Computed values

Q: What does r²SCAN give for monoclinic Sm3NbO7 (samarium niobium oxide) (P21/c)?
A: The E_f is -3.5 eV/atom.

Task: estimate the LDA result for monoclinic ZrScAcBaO6 (C2/m).
Answer: E_f -3.8 eV/atom

Task: estimate the r2SCANh result for monoclinic Mg2Ga2C5N10 (C2/m).
Answer: E_f -0.3 eV/atom

Task: estimate the r2SCAN+rVV10 result for Cs3Rb5(SH)4I4 (R3m).
Answer: E_f -1.2 eV/atom